We ran r²SCAN on TaNi6Sn in No. 123 (at the lattice parameters of TaPt6Sn) and found that its mean nearest-neighbour (NN) spacing is 2.697 Å and its average of the 12 shortest interatomic distances from the Ni site is 2.835 Å.
We ran GGA-PBEsol on LaCuPb in No. 186 (at the lattice parameters of LaAgPb) and found that its mean nearest-neighbour (NN) spacing is 2.975 Å and its average of the 7 shortest interatomic distances from the Cu site is 3.035 Å.
When Pb4SSeTe2 in P3m1 (on the lattice of Hg4SSeTe2) is calculated with r²SCAN, the mean nearest-neighbour (NN) spacing is 2.797 Å and the average of the 4 shortest interatomic distances from the Pb site is 2.829 Å.
When ordered MgS0.25Se0.5Te0.25 in No. 115 (under uniaxial strain of +1.6% in the [110] direction, other dimensions fixed) is calculated with r²SCAN, the mean nearest-neighbour (NN) spacing is 2.583 Å, the shortest Se–neighbor distance in the first coordination shell is 2.593 Å and the longest Se–neighbour distance in the first coordination sphere is 2.603 Å.
We ran r²SCAN on AgCuZn2 in No. 194 (at the lattice parameters of MgCuZn2) and found that its mean nearest-neighbour (NN) spacing is 2.571 Å and its average of the 8 shortest interatomic distances from the Ag site is 2.749 Å.
We ran r²SCAN on ordered WTa0.5Nb0.5C2 in No. 47 (at the lattice parameters of Ti2TaNbC4) and found that its mean nearest-neighbour (NN) spacing is 2.190 Å and its average of the 6 shortest interatomic distances from the W site is 2.204 Å.
When GeTe2 in No. 43 ((001) in-plane biaxial strain of +3%, no out-of-plane cell relaxation) is calculated with r²SCAN, the mean nearest-neighbour (NN) spacing is 2.609 Å, the shortest Ge–neighbor distance in the first coordination shell is 2.602 Å and the longest Ge–neighbour distance in the first coordination sphere is 2.626 Å.
We ran r²SCAN on CaMgAgY in No. 216 (under uniaxial strain of +3.6% in the [110] direction, other dimensions fixed) and found that its mean nearest-neighbour (NN) spacing is 3.238 Å, its shortest Ag–neighbor distance in the first coordination shell is 3.226 Å and its longest Ag–neighbour distance in the first coordination sphere is 3.341 Å.
We ran r²SCAN on ordered Ga0.5Al0.5As in No. 11 (at the lattice parameters of GaAlP2) and found that its mean nearest-neighbour (NN) spacing is 2.373 Å and its average of the 4 shortest interatomic distances from the As site is 2.376 Å.
We ran HSE on Sc2AlN3 in Immm (+3.6% uniaxial strain along [010], other dimensions held) and found that its mean nearest-neighbour (NN) spacing is 2.128 Å, its shortest Al–neighbor distance in the first coordination shell is 2.091 Å and its longest Al–neighbour distance in the first coordination sphere is 2.296 Å.
When SrY2Al9 in R-3m (on the lattice of LaY2Al9) is calculated with r²SCAN, the mean nearest-neighbour (NN) spacing is 2.841 Å and the average of the 20 shortest interatomic distances from the Sr site is 3.499 Å.
When Ba2Sb2O7 in No. 74 (at the lattice parameters of Sr2Sb2O7) is calculated with HSE, the mean nearest-neighbour (NN) spacing is 2.030 Å and the average of the 8 shortest interatomic distances from the Ba site is 2.668 Å.
We ran GGA-PBEsol on CaMn2Sn2 in No. 139 (at the lattice parameters of BaMn2Sn2) and found that its mean nearest-neighbour (NN) spacing is 2.877 Å and its average of the 16 shortest interatomic distances from the Ca site is 3.625 Å.
When CsNa2Bi in No. 225 (at the lattice parameters of CsNa2Sb) is calculated with HSE, the mean nearest-neighbour (NN) spacing is 3.494 Å and the average of the 8 shortest interatomic distances from the Bi site is 3.494 Å.
When FeSi-type PtAl (+2.25% [110]/[001] shear strain) is calculated with r²SCAN, the mean nearest-neighbour (NN) spacing is 2.595 Å, the shortest Al–neighbor distance in the first coordination shell is 2.589 Å and the longest Al–neighbour distance in the first coordination sphere is 2.650 Å.
We ran r²SCAN on MgHfN2 in No. 166 (under uniaxial strain of -1.5% in the [0001] direction, other dimensions fixed) and found that its mean nearest-neighbour (NN) spacing is 2.205 Å, its shortest Hf–neighbor distance in the first coordination shell is 2.188 Å and its longest Hf–neighbour distance in the first coordination sphere is 2.188 Å.
We ran r²SCAN on stannite Cu2CdSnS4 in I-42m (+2.4% uniaxial strain along [001], other dimensions held) and found that its mean nearest-neighbour (NN) spacing is 2.375 Å, its shortest Cu–neighbor distance in the first coordination shell is 2.331 Å and its longest Cu–neighbour distance in the first coordination sphere is 2.331 Å.
When Zr4PdAu in No. 97 (at the lattice parameters of Zr4PdCu) is calculated with r²SCAN, the mean nearest-neighbour (NN) spacing is 2.778 Å and the average of the 10 shortest interatomic distances from the Au site is 2.806 Å.
We ran r²SCAN on Rh3CuNi4 in No. 123 (at the lattice parameters of Rh3CuAl4) and found that its mean nearest-neighbour (NN) spacing is 2.559 Å and its average of the 8 shortest interatomic distances from the Ni site is 2.575 Å.
When ordered In0.75Al0.25As0.5Sb0.5 in No. 25 (under uniaxial strain of +3% in the [010] direction, other dimensions fixed) is calculated with r²SCAN, the mean nearest-neighbour (NN) spacing is 2.688 Å, the shortest Sb–neighbor distance in the first coordination shell is 2.709 Å and the longest Sb–neighbour distance in the first coordination sphere is 2.826 Å.
When Hg2Zn4S5Se in No. 160 ((0001) in-plane biaxial strain of +2%, no out-of-plane cell relaxation) is calculated with HSE, the mean nearest-neighbour (NN) spacing is 2.408 Å, the shortest Se–neighbor distance in the first coordination shell is 2.486 Å and the longest Se–neighbour distance in the first coordination sphere is 2.661 Å.
We ran r²SCAN on BeHg3S2Te2 in No. 160 (at the lattice parameters of BeCd3S2Te2) and found that its mean nearest-neighbour (NN) spacing is 2.448 Å and its average of the 4 shortest interatomic distances from the Hg site is 2.663 Å.
When AgLiCu2Br4 in No. 23 (at the lattice parameters of KLiCu2Br4) is calculated with HSE, the mean nearest-neighbour (NN) spacing is 2.467 Å and the average of the 8 shortest interatomic distances from the Ag site is 3.527 Å.
When AsTeBr in P63mc (on the lattice of AsSeBr) is calculated with rev-vdW-DF2, the mean nearest-neighbour (NN) spacing is 2.789 Å and the average of the 3 shortest interatomic distances from the Te site is 2.743 Å.